Calculated properties

GeNi$_{4}$Y (#65)
functional: PBEsol
Θ$_{D}$ (elastic): 420.8 K